- amorphous Ti81Nb19 oxide: r2SCAN (remark: a learned potential made the glass) static dielectric constant 29.018
- amorphous Ti45Nb40Sc10Zr5 oxide: r2SCAN+rVV10 (remark: a learned potential made the glass) optical relative permittivity ε_opt 5.02, static dielectric constant 25.4
- a-(SiO₂)₀.₈₇(Y₂O₃)₀.₁₃: r2SCAN+rVV10 (remark: a learned potential made the glass) average Born effective charge of O -1.75 e, average Born effective charge of Si 3.23 e, average Born effective charge of Y 3.52 e
- amorphous Si85Mg15 oxide: r2SCAN+rVV10 (remark: a learned potential made the glass) average Born effective charge of Mg 1.96 e, average Born effective charge of O -1.61 e, average Born effective charge of Si 3.16 e
- amorphous B54N46 at 2.151 g/cm³: r2SCAN+rVV10 (remark: a learned potential made the glass; this method failed its lab check; its conductivities tend to be low) Allen–Feldman thermal conductivity κAF at 300 K 1.46 W m⁻¹ K⁻¹, thermal diffusivity α at 300 K 0.774 mm²/s
- a-Zr₁₈.₁₈Al₁₈.₁₈O₆₃.₆₄ (at.%), Pt_{Al} center, site-averaged: HSE06 (remark: this method missed its lab check; a learned potential made the glass) vertical CTL (-3 → -2) vs. VBM 1.96 eV, Ec − E_vert(-3→-2) 3.26 eV
- a-(Ta₂O₅)₀.₇₀₈(HfO₂)₀.₂₃(Sc₂O₃)₀.₀₆₂: r2SCAN+rVV10 (remark: a learned potential made the glass) optical relative permittivity ε_opt 4.22, static dielectric constant 19.0
- amorphous C88H12 at 2.746 g/cm³: r2SCAN+rVV10 (remark: a learned potential made the glass) E 505.182 GPa, mean coordination number 3.522, average bond distance 1.502 Å, energy of formation ΔEf 0.492 eV per atom, pressure P 10.393 GPa
- a-B₄₅N₄₀H₁₅ (at.%, density 2.411 g/cm³): r2SCAN+rVV10 (remark: a learned potential made the glass; this method failed its lab check; its conductivities tend to be low) thermal conductivity (Allen-Feldman, 600 K) 2.24 W m⁻¹ K⁻¹
- a-Ga₈Ge₁₃Te₄₁.₁Se₃₇.₉: a learned potential density 4.881 g/cc, atom density 30.184 atoms/nm³, mean coordination number 2.516
- amorphous Hf56La27Si17 oxynitride with 34% N: r2SCAN+rVV10 (remark: a learned potential made the glass) amorphous limit of thermal conductivity (Cahill–Pohl) at 300 K 0.85 W m⁻¹ K⁻¹, high-temperature amorphous limit of thermal conductivity (Cahill–Pohl) 0.94 W m⁻¹ K⁻¹, longitudinal speed of sound 4.75 km/s, transverse sound speed cT 2.47 km/s
- a-Ge₂₃Sb₂₃Te₅₄: r2SCAN+rVV10 (remark: a learned potential made the glass) harmonic lattice specific heat CV at 500 K 0.218 kJ/(kg K), harmonic lattice specific heat CV at 600 K 0.218 kJ/(kg K)